First-principles data

Calculations on rhombohedral Rb$_{4}$MgBr$_{6}$ [No. 167] with HSE06 yield a calculated E$_{g}$ (direct) of 5.28 eV.
With HSE06, we obtain for tetragonal CuIn$_{3}$Sb$_{2}$Te$_{2}$ [No. 115] (temperature: 300) a highest principal lattice thermal conductivity at 300 K from the Peierls–Boltzmann equation with the HSE06 hybrid functional of 7.76 W m⁻¹ K⁻¹, a κ$_{L}$,avg (300 K, isotopically pure, BTE, HSE06) of 6.98 W m⁻¹ K⁻¹, a proportion of heat-carrying phonon scattering due to 4-phonon interactions at 300 K (Peierls-Boltzmann equation, HSE06 hybrid functional) of 17.6 %, a κ-weighted median phonon MFP (HSE06, BTE, 300 K) of 102.0 nm, a lattice thermal conductivity along the a axis at 300 K from the Boltzmann transport equation with HSE06 of 7.76 W m⁻¹ K⁻¹ and a HSE06-BTE κ$_{l}$ ∥ b at 300 K of 7.76 W m⁻¹ K⁻¹.